DFT results

With HSE06 hybrid DFT, we obtain for Y2AgGe (Amm2) a wavenumber of the lowest-lying optical phonon at the Brillouin zone centre (negative if imaginary) of 89.27 cm-1.
With DFT-LDA, we obtain for CsPdH3 (P63/mmc) a wavenumber of the lowest-lying optical phonon at the Brillouin zone centre (negative if imaginary) of 33.59 cm-1.
With HSE06+D3(BJ), we obtain for ordered Ta0.5Nb1.5Se (P4mm) (+3% (001) biaxial strain, out-of-plane dimension fixed) a wavenumber of the lowest-lying optical phonon at the Brillouin zone centre (negative if imaginary) of 57.52 cm-1.
Calculations on ordered Ga0.8Al0.2P0.4As0.6 (R3m) with HSE06 hybrid DFT yield a wavenumber of the lowest-lying optical phonon at the Brillouin zone centre (negative if imaginary) of 48.85 cm-1.
With r2SCAN meta-GGA, we obtain for molybdenum diphosphide (MoP2) (Cmc21) ([100] axis strained uniaxially by -0.5%) a wavenumber of the lowest-lying optical phonon at the Brillouin zone centre (negative if imaginary) of 217.5 cm-1.
With N12, we obtain for Zn2SnTe2Se2 (P2) (at 4 GPa) a wavenumber of the lowest-lying optical phonon at the Brillouin zone centre (negative if imaginary) of 49.67 cm-1.
Calculations on Li2Cu (P4/mmm) with MACE-MPA-0 (machine-learned potential) yield a wavenumber of the lowest-lying optical phonon at the Brillouin zone centre (negative if imaginary) of 64.92 cm-1.
With SevenNet-0 (machine-learned potential), we obtain for Ta7Cr (Cmmm) a wavenumber of the lowest-lying optical phonon at the Brillouin zone centre (negative if imaginary) of 49.77 cm-1.
With PET-MAD-S 1.6 (machine-learned potential), we obtain for Ti3RuAl2N2 (P3m1) a wavenumber of the lowest-lying optical phonon at the Brillouin zone centre (negative if imaginary) of 81.77 cm-1.
Calculations on SrCd5 (P6/mmm) with GGA-PBEsol yield a wavenumber of the lowest-lying optical phonon at the Brillouin zone centre (negative if imaginary) of 42.21 cm-1.
With AM05, we obtain for dilithium peroxide (LiO) (P42/mnm) ([100] axis strained uniaxially by -0.8%) a wavenumber of the lowest-lying optical phonon at the Brillouin zone centre (negative if imaginary) of 104.1 cm-1.
Calculations on ordered Zr0.5Ti0.5Se2 (P2/m) ([010] axis strained uniaxially by -3%) with HSE06+D3(BJ) yield a wavenumber of the lowest-lying optical phonon at the Brillouin zone centre (negative if imaginary) of -98.59 cm-1.